trigonal SrMg₂Bi₂ (P3̄m1); r2SCAN+rVV10; net spin moment: 0.00 μB/atom
NaSbF6 (Fm-3m); r²SCAN; net spin moment: 0.00 μB/atom
trigonal Li₂SnN₂ (P3̄m1); HSE; net spin moment: 0.00 μB/atom
monoclinic NaCrF₃ (Cc); r²SCAN (remark: the magnetic order is undecided); net spin moment: 0.80 μB/atom
monoclinic La₂ThSnS₃ (Cc); r2SCAN+rVV10; net spin moment: 0.00 μB/atom
tetragonal Gd₂CrS₄ (I4̄2d); GGA-PBE; net spin moment: 1.43 μB/atom
orthorhombic Ca₂MoCl₆ (Pmma); r2SCAN+U+rVV10; net spin moment: 0.00 μB/atom
LiSrGe2 (Pnma); GGA-PBE; net spin moment: 0.00 μB/atom
Li2CrMoS4 (P2/m); r²SCAN; net spin moment: 0.75 μB/atom
cubic ZrCoNi₄ (F4̄3m); r²SCAN; net spin moment: 0.44 μB/atom
rhombohedral LiSbO₃ (lithium antimonate) (R3c); r²SCAN; net spin moment: 0.00 μB/atom
orthorhombic CeYSc₂O₆ (Pmn2₁); r2SCAN+U (remark: the magnetic order is undecided); net spin moment: 0.00 μB/atom